Calculated properties

DFT-r2SCAN predicts that a Ga atom (bonded to 4 O; 3.09 Å from the defect) at interstitial H (charge -1; as H on metal; nearest metals Ga at 1.6 Å, Zn at 1.9 Å, Zn at 2.6 Å, Ga at 2.7 Å and Ga at 3.1 Å) in amorphous 1:3:6 indium-gallium-zinc oxide (remark: such values missed their lab check; a learned potential made the glass; usually not the lowest form at this charge; the sign means little, as η is near 1) has a ⁷¹Ga NMR quadrupolar coupling parameter C_Q of -9.7 MHz and a ηQ of 0.91.
DFT-r2SCAN gives N in fcc Rh at the Σ = 11 symmetric tilt boundary, GB plane (113), rotation axis [1-10] (1 solute atom per 0.84 nm²) (remark: this method missed its lab check) a segregation energy from interstitial solution in bulk rhodium to the energetically most favourable site (negative if bound) of -0.52 eV.
r2SCAN with half a core hole predicts that an O atom (of a hydroxyl; neighbours Zn at 1.96 Å (which has 5 O), Zn at 2.05 Å (4 O), In at 2.25 Å (5 O); H at 0.976 Å; 0.98 Å from the defect) at interstitial H (charge +1; as a hydroxyl; nearest metals Zn at 2.3 Å, Zn at 2.5 Å, In at 2.7 Å, Zn at 2.7 Å and In at 2.9 Å) in a-In-Zn-O (cation ratio In:Zn = 1:1) (spectral broadening 1 eV, measured ZnO peak used as the energy calibration standard) (remark: such values missed their lab check; a learned potential made the glass; includes a lasting rearrangement of the glass) has an O K-edge absorption threshold (taken at a cross-section of 0.25 Mb) of 533.95 eV, an O K-edge XAS centroid (528–548 eV) of 540.01 eV, a location of the 1st of 3 maxima in the O K-edge absorption cross-section of 539.4 eV, an O K-edge absorption peak energy (2nd of 3 peaks) of 544.0 eV and a position of the 3rd of 3 oxygen K-edge X-ray absorption peaks of 547.2 eV.
RPBE ΔSCF on r2SCAN+rVV10 geometries gives a surface Co atom (bonded to 7 Si, and to Ti of the adsorbate; 0.4 Å below the adsorbate-free surface's top heavy atom) beside intact adsorbed TiCl4 on bare CoSi2(111), ending in a Si-Co-Si trilayer (coverage 0.91 per nm²) (remark: its lab check passed, but had no case like this; its calibration, in a metal, may not carry over; at best metastable, as a reacted form is lower) a Co 2p3/2 BE (vs. EF, one-point calibration to experiment) of 778.79 eV.
ωB97M-V/SMD//B3LYP-D4 with no outer waters predicts that the binding of the CHO2⁻ anion to [Cu(H2O)6]²⁺ yielding [Cu(CHO2)(H2O)5]⁺ + H2O in water (ligand, in any protonation state: formate) (remark: this method missed its lab check; the method's mean absolute error on like measurements is 8.1 log units) has a log10 of the association constant at 25 °C of 8.6 and a standard reaction Gibbs energy at 25 °C of -49.4 kJ/mol.
LAK on r2SCAN geometries predicts that an O atom (bonded to 1 In, 1 Ga and 1 Zn; 2.75 Å from the defect) at interstitial H (charge -1; as H on metal; nearest metals Ga at 1.6 Å, Ga at 2.2 Å, In at 2.2 Å, Ga at 2.8 Å and Zn at 3.0 Å) in amorphous InGaZnO4 (cooled at 270 K/ps) (remark: such values missed their lab check; a learned potential made the glass; usually not the lowest form at this charge; the sign means little, as η is near 1) has a ¹⁷O NMR quadrupolar coupling parameter C_Q of 4.52 MHz.
DFT-PBEsol gives monoclinic HfO2 (P21/c) (epitaxially strained to the (101) plane of the polar phase at -1% biaxial strain, in its own lowest-energy orientation) (remark: not checked against measurements; the monoclinic phase is strongly distorted) a ΔE vs. polar Pca21 film of 46.8 meV per formula unit.
PBEsol on r2SCAN geometries gives an added Y atom in a-SiN:H (H content 20 at.%) (EF = Eg/2 above the VBM) (remark: not checked against measurements; the glass is a bond-switching model) a most stable charge state of 1 e.
DD-r2SCAN + one-dimensional multiphonon theory with HSE06 coupling gives Mo_Zr in monoclinic zirconia (spin magnetic moments of 1 and 2 μB in charge states +1 and 0, respectively) (remark: the host also self-traps holes; from an extrapolated curve; such values missed their lab check badly, and real capture can be far faster) a direct MPE hole capture cross section at 300 K (initial charge 0) of 3.1e-23 cm².
rev-vdW-DF2 gives TiBr adsorbed on Al-terminated γ-TiAl(110) a total net Bader charge summed over the adsorbate atoms of 0.07 e, a Δφ on adsorption at 1.37 nm² per adsorbate of 0.07 eV and a largest harmonic frequency of the adsorbed species of 277 cm^-1.
r2SCAN-D4//ωB97X-D3(BJ) gives the gas-phase dissociative ionization e⁻ + Se(OH)(OEt) → Se(OEt)⁺ + OH + 2 e⁻ (remark: not checked against measurements) a thermochemical threshold at 0 K of 11.22 eV.
r2SCAN+rVV10 predicts that the reaction SiH4(g) → SiH3* + H* (dissociative adsorption) at the two atoms of one dimer (bare Si and bare Si) on clean Si(001)-(2×1) with a single substitutional Sn in the top layer, at the nearest equivalent site not directly bonded to the reaction site (2.36 nm² supercell) has a ΔE_ZPE of the intrinsic activation barrier (adsorbed state → TS) of -0.02 eV, a change in the transition-state energy on including ZPE, versus separated reactants of 0.02 eV, a zero-point energy correction to the adsorption energy before reaction of 0.04 eV and a zero-point energy correction to the reaction energy from the separated reactants to the product of 0.06 eV.
DFT-r2SCAN gives a vacancy of As in zinc-blende GaAs [F-43m] (net spin 0 μB at charge +1 and 1 μB at charge 0) (remark: one charge is never the lowest (negative U); such values missed their lab check) a photoluminescence linewidth at 0 K for recombination of a valence-band hole with the defect in charge state 0 of 0.12 eV.
LAK + Boltzmann transport predicts that Al/Zr-terminated D023 Al3Zr(001) with a flat, clean surface (cleaved so that the top layer lies 2.16 Å above the next layer, (Al), 1×1 cell) (remark: the same calculation in r2SCAN missed its lab check on pure metals) has a diffusivity of surface scattering, 1 - p (0 if perfectly specular) of 0.066, a surface-scattering contribution to the resistivity–thickness product per surface, thick-film limit of 1.65 μΩ cm nm, a fraction of drift momentum lost in electron scattering, 1 - p, before relaxation (0 if specular) of 0.061 and a resistivity increase due to surface scattering times film thickness, per surface, for thick films with specularity set to zero of 24.90 μΩ cm nm.
r2SCAN+rVV10 predicts that TiBr4 adsorbed on the hydroxylated anatase TiO2 (001) surface (4.7 terminal OH nm⁻²) (intact molecule, surface coverage 0.78 nm^-2) (remark: the real surface's reconstruction is left out) has a q_ads (Bader, net) of -0.10 e and a VL shift upon adsorption of 0.24 eV.
HSE06 ΔSCF on r2SCAN+rVV10 geometries gives an O atom (in C3H6O2; bonded to C, and to Si of the surface) of reacted EtCOOH (inserted into a surface Si-Si bond) on (2×1)-reconstructed Si(100) surface with each dimer atom capped by one Cl (at a coverage of 0.85/nm²) (remark: other products may be lower) an O 1s core-electron binding energy (CEBE) from the adsorbate-free substrate's vacuum level on a scale anchored to one measured line of 537.20 eV.
rev-vdW-DF2 with spin-orbit coupling predicts that a 3-layer stack of InSe in AbbA BccB AbbA stacking (stacking written from the bottom layer up, anion sites capitalized, field-effect doping with two symmetric gates, 300 K electronic temperature, no relaxation upon doping) (remark: not checked against measurements) has a carrier density in layer 1 from the bottom normalized to the total of 1×10¹³ electrons/cm² of 0.32, a carrier density in layer 2 from the bottom normalized to the total of 1×10¹³ electrons/cm² of 0.37, a carrier density in layer 3 from the bottom normalized to the total of 1×10¹³ electrons/cm² of 0.32, a carrier density in layer 1 from the bottom normalized to the total of 3×10¹³ electrons/cm² of 0.32, a carrier density in layer 2 from the bottom normalized to the total of 3×10¹³ electrons/cm² of 0.35 and a carrier density in layer 3 from the bottom normalized to the total of 3×10¹³ electrons/cm² of 0.32.
r2SCAN+rVV10 predicts that wurtzite GaN in which Mg replaces 2.08% of the cations and O replaces 2.08% of the anions (zero pressure, one Ga47MgN47O SQS) (remark: this method missed its lab check) has an ion-clamped dielectric constant perpendicular to c of 5.34 and a high-frequency dielectric constant parallel to the c axis of 5.49.
RPBE gives the Σ31 (7-32)[11-2] symmetric tilt grain boundary in bcc Ta (remark: not checked against measurements) a work of separation, W_sep of 3.86 J/m2.
r2SCAN+rVV10 gives the reaction O-H* + Ru(tmm)(CO)3 → O-Ru(CO)3(tmm·H)* (Ru(tmm)(CO)3 = tricarbonyl(trimethylenemethane)ruthenium) at a full inhibitor layer of trimethoxy(phenyl)silane (bound by SiPh(OMe)3 + H* → SiC8H11O2* + CH4O; 2.1 per nm²) on amorphous SiO2 with 4.1 OH per nm² (1.45 nm² cell) (remark: one patch of a glass that a learned potential made; the slab has a lower form) a length of the reacting H–C bond in the transition-state structure of 1.16 Å, a length of the reacting Ru–O bond in the transition-state structure of 3.05 Å, a length of the reacting O–H bond in the transition-state structure of 1.82 Å and a length of the reacting Ru–C bond in the transition-state structure of 2.48 Å.
HSE06 ΔSCF on r2SCAN geometries gives a Zn atom (neighbours O at 1.90, 2.00, 2.02 and 2.05 Å; nearest metal Zn at 2.91 Å; 2.43 Å from the defect) at interstitial H (charge +1; as a hydroxyl; nearest metals Zn at 2.3 Å, Zn at 2.4 Å, Zn at 2.8 Å, In at 2.9 Å and Zn at 2.9 Å) in amorphous In-Ga-Zn oxide (In:Ga:Zn = 4:2:3) (remark: not checked against measurements; a learned potential made the glass; without the cell's charged background, about 0.2 eV higher per unit of positive charge) a Zn 2p core-level shift (CLS) from the mean Zn binding energy in the pristine film of 0.08 eV.
r2SCAN ΔSCF on r2SCAN+rVV10 geometries gives a Cl atom (bonded to Mo, and to 2 Mo of the surface) of intact adsorbed MoO2Cl2 on clean (110) surface of molybdenum (at a coverage of 0.89/nm²) (remark: not checked against measurements; partly dissociated, with a bond stretched by over 18%; at best metastable, as a reacted form is lower) a BE(Cl 2p3/2) + Φ(adsorbate-free surface) − BE(Cl 2p3/2, Cl bonded to Mo in MoO2Cl2 gas) of -3.02 eV, a Cl 2p3/2 BE shift, initial-state part (adsorbate-free surface WF added, reference: Cl bonded to Mo in gas-phase MoO2Cl2) of -0.27 eV and an electronic relaxation part of the work-function-corrected chlorine 2p3/2 XPS shift vs. Cl attached to Mo in MoO2Cl2 vapour (Φ of the adsorbate-free surface added) of -2.75 eV.
RPBE//rev-vdW-DF2 gives the reaction SiF3I* → SiF3* + I* on Si-terminated TaSi2(10-12) an ETS relative to the gas-phase reactant of 0.69 eV.
a collision-limit estimate on ωB97M-V//PBE0-D3(BJ) with Lindemann falloff gives the gas-phase reaction MoO2Cl → MoO2 + Cl (remark: not checked against measurements) a log k upper limit (base 10, k in s⁻¹) at 300 °C and 100 Pa N2 of -26.8.
r2SCAN+rVV10 predicts that the reaction Sn* + F* + SiH4(g) → SnH* + SiH3F(g) at a top Sn atom (originally bonded to 5 O and 1 F) on fluorinated (110)-oriented rutile SnO2 with a surface fluorine concentration of 9.3 atoms nm⁻² (1.29 nm² supercell) (remark: not checked against measurements; a state may be metastable; sensitive to the slab's thickness) has a reaction energy of ligand uptake of -0.67 eV.
ωB97M-V/SMD//B3LYP-D4 predicts that the aqueous cleavage of the Ge-Sn bond of GeH2(OH)-SnH3 (a cluster model of GeSn) by water (3 further explicit waters, in pure water, direct path with no adduct) (remark: this method missed its lab check) has a Gibbs free energy of association of the separated reactants into the reactant complex at 25 °C of 16.5 kJ/mol, a TS1 Gibbs energy minus the sum of the isolated reactant Gibbs energies (Ge-O formation, Ge-Sn scission, T = 25 °C) of 120.2 kJ/mol, a free energy at 25 °C of the bond-cleaved intermediate with a new group on the centre, relative to the isolated reactants of 112.4 kJ/mol, a Gibbs energy ΔG of transition state 2 (transfer of hydrogen) relative to the infinitely separated reactants at 25 °C of 118.5 kJ/mol and a ΔG(separated reactants → product complex) at 25 °C of 24.8 kJ/mol.
ωB97M(2) with measured sublimation enthalpies gives the reaction Ir(EtCp)(chd)(g) + 9/4 CH3OH(g) → Ir(s) + 13/2 C2H4(g) + 9/4 CO(g) (chd: 1,3-cyclohexadiene) (remark: the same calculation in ωB97M-V missed its lab check) a heat of reaction at 298 K (ΔH) of 4.60 eV.
LAK on r2SCAN geometries gives an O atom (neighbours Zn at 1.91 Å (which has 3 O), Zn at 1.97 Å (4 O), Zn at 2.03 Å (4 O), Zn at 2.07 Å (4 O); 2.57 Å from the defect) at an O vacancy holding one H (charge -1; as H on metal; the missing O was bonded to 1 In, 1 Ga and 2 Zn; nearest metals Zn at 2.0 Å, In at 2.1 Å, Zn at 2.3 Å, Ga at 2.4 Å and Zn at 2.9 Å) in amorphous 5:1:6 indium-gallium-zinc oxide (remark: such values missed their lab check; a learned potential made the glass; it may ionize in a larger cell; metals trap two of the electrons, and in HSE06 such forms are almost never as stable as charge +1; the sign means little, as η is near 1) a ¹⁷O NMR quadrupolar coupling parameter C_Q of 1.48 MHz and a ηQ of 0.96.
r2SCAN+rVV10 gives one Al atom on free-standing monolayer 1H-WS2 with two neighbouring S vacancies in the upper face (where it lands from below) (remark: this method missed its lab check) a height relative to the layer mid-plane (negative below) of -3.34 Å.
PBEsol on r2SCAN geometries gives an extra Al atom in borophosphosilicate glass with three B and two P to 14 Si (charge +3, Fermi level at mid-gap, mean over cells' lowest sites) (remark: not checked against measurements; the glass is a bond-switching model) a solution energy relative to bulk Al of 2.59 eV and a formation energy with μ_Al set to the energy of an isolated Al atom of -1.22 eV.
ωB97M-V with measured sublimation enthalpies and rev-vdW-DF2's formation energy of the solid predicts that the reaction 3 Mo(PF3)6(g) + SiH3N(CH3)2(g) → Mo3Si(s) + 18 PF3(g) + CH3NCH2(g) + 2 H2(g) (remark: this method missed its lab check) has a heat of reaction at 298 K (ΔH) of 6.70 eV.
rev-vdW-DF2 predicts that MoO2Cl2* → MoOCl2* + O* on the Si-terminated tetragonal MoSi2(112) surface has a Mo-O bond length in the transition state (breaking bond) of 2.59 Å, a transition-state imaginary-mode wavenumber with immobile slab atoms, sign dropped of 193 cm^-1, a Bader charge on the adsorbate in the transition state (net) of -3.10 e and a zero-point energy correction to the forward activation energy of -0.03 eV.